| Formula | Space group | Case | Functional | Remark | Result | experiment |
|---|---|---|---|---|---|---|
| NaInClBr | Amm2 | - | rev-vdW-DF2 | - | harmonic mean of the directional hole effective masses 0.635 m0 | - |
| SnSi2O6 | C222 | on the lattice of GeSi2O6 | optB88-vdW | doubtful | harmonic mean of the directional hole effective masses 2.037 m0 | - |
| Ga2InBN4 | P3m1, No. 156 | pressure: 4 GPa | rev-vdW-DF2 | - | harmonic mean of the directional hole effective masses 0.502 m0 | - |
| elpasolite cesium sodium lanthanum chloride | - | - | PBEsol | doubtful | harmonic mean of the directional hole effective masses 2.069 m0 | - |
| ordered Sc0.125Ga0.5Al0.375N | Pm, No. 6 | - | LDA | - | harmonic mean of the directional hole effective masses 0.783 m0 | - |
| YScO3 | P3m1 | - | rSCAN | - | harmonic mean of the directional hole effective masses 0.956 m0 | - |
| beryllium selenate (BeSeO4) | I-4, No. 82 | - | LDA | doubtful | harmonic mean of the directional hole effective masses 2.673 m0 | - |
| ordered Sr0.5Ca0.5SnO3 | Fm-3m, No. 225 | - | LDA | doubtful | harmonic mean of the directional hole effective masses 0.997 m0 | - |
| ordered Mg0.5Zn0.5F2 | Cmmm, No. 65 | - | GLLB-SC | doubtful | harmonic mean of the directional hole effective masses 1.539 m0 | - |
| alpha-quartz SiO2 | P3221 | - | PBE+D3(BJ) | doubtful | harmonic mean of the directional hole effective masses 3.641 m0 | - |
| NbAlLu4O10 | Cc, No. 9 | (100)-plane biaxial strain: -3.6%, cell clamped out of plane | r²SCAN | doubtful | harmonic mean of the directional hole effective masses 3.105 m0 | - |
| ordered InGa0.5Al0.5S3 | R3, No. 146 | - | PBEsol+D3(BJ) | - | harmonic mean of the directional hole effective masses 0.633 m0 | - |
| ordered GeS0.5Se0.5 | P21/m, No. 11 | -2.4% uniaxial strain parallel to [100] | PBE | - | harmonic mean of the directional hole effective masses 0.492 m0 | - |
| 2H-SiC | P63mc | +2.25% shear strain between [1-100] and [0001] | PBE | - | harmonic mean of the directional hole effective masses 0.682 m0; strain-induced change in total energy 2.515 meV per atom; stress in shear 3.403 GPa | unstrained SiC (4H, P63mc): hole mass 1 m_e (300 K) |
| MgSnO2 | Cm, No. 8 | - | rev-vdW-DF2 | doubtful | harmonic mean of the directional hole effective masses 1.450 m0 | - |
| PdCa4O6 | R-3c, No. 167 | - | LAK | doubtful | harmonic mean of the directional hole effective masses 2.105 m0 | - |
| ScYAlN3 | P3m1 | - | MS2 | - | harmonic mean of the directional hole effective masses 0.440 m0 | - |
| Nowotny–Juza lithium zinc phosphide | - | - | PBEsol | - | harmonic mean of the directional hole effective masses 0.220 m0 | - |
| ordered MgSe0.5Te0.5 | R3m, No. 160 | - | WC | doubtful | harmonic mean of the directional hole effective masses 0.440 m0 | - |
| WMoTe4 | - | sheet | PBE | - | harmonic mean of the directional hole effective masses 0.519 m0 | - |
| B6P5N | Cm, No. 8 | - | GFN1-xTB (tight binding) | - | harmonic mean of the directional hole effective masses 0.301 m0 | - |
| La2BeSb2Te | P-6m2, No. 187 | - | r²SCAN | - | harmonic mean of the directional hole effective masses 0.472 m0 | - |
| ordered Pb2AlTa0.5Nb0.5O6 | I4/mmm, No. 139 | - | PBEsol | - | harmonic mean of the directional hole effective masses 0.465 m0 | - |
| ordered Sc0.5In0.5N | R-3m, No. 166 | +3% uniaxial strain parallel to [0001] | PBE | - | harmonic mean of the directional hole effective masses 0.437 m0; strain-induced change in total energy 10.44 meV per atom; longitudinal stress in uniaxial tension (+) or compression (−) 9.138 GPa | - |
| WMoO6 | P21/m | -3% uniaxial strain along [001], other dimensions held | PBE | - | harmonic mean of the directional hole effective masses 1.730 m0 | - |
| GeSi6C7 | R3m, No. 160 | - | PBE | - | harmonic mean of the directional hole effective masses 0.613 m0 | - |
| ordered Sn0.5Ge0.5P | R3m, No. 160 | - | r2SCAN+rVV10 | - | harmonic mean of the directional hole effective masses 0.320 m0 | - |
| WTiO5 | I4mm, No. 107 | - | PBEsol | doubtful | harmonic mean of the directional hole effective masses 1.422 m0 | - |
| In2ScGa2AlN6 | Cm | +1% uniaxial strain along [001] | LDA | - | harmonic mean of the directional hole effective masses 1.123 m0 | - |
| AlFeBi2O6 | R-3, No. 148 | biaxial ε_∥ = -1%, (0001) plane | PBE | doubtful | harmonic mean of the directional hole effective masses 3.661 m0 | - |
| Ba2ZrPbO6 | I4/m | - | rev-vdW-DF2 | doubtful | harmonic mean of the directional hole effective masses 1.491 m0 | - |
| HgCaGeSe3 | P-6, No. 174 | - | LDA | - | harmonic mean of the directional hole effective masses 0.824 m0 | - |